We ran DFT-PBEsol on Cs$_{2}$Cd$_{2}$SnTe$_{4}$ [C2/m] (uniaxially strained by -2% along [100]) and found that its lowest optical phonon at the zone centre (negative if imaginary) is 35.43 cm⁻¹, its mean electronic relative permittivity is 8.357 and its long-wavelength refractive index (mean over directions) is 2.891.